DFT results

* orthorhombic manganese boride Mn3B4(015) surface in Immm: r2SCAN WF 4.59 eV
* monoclinic platinum gold oxide PtAuO4 in P21/c: r2SCAN formation energy from the elements -0.26 eV/atom
* cubic lead oxide Pb5O4 in F-43m: r2SCAN+rVV10 net magnetization 0.00 μ_B/atom
* triclinic barium zirconium tungsten nitride BaZrWN4 in P1: r2SCAN formation energy from the elements -1.22 eV/atom